{"compound": "Sr3NiGa3", "space_group": "C2/m", "method": "r²SCAN", "field gradient Vzz (Ni) [×10²¹ V/m²]": -0.92, "field gradient's asymmetry (Ni)": 0.97, "quadrupole coupling size (Ni) [MHz]": 3.60, "highest NQR line (Ni) [MHz]": 2.06}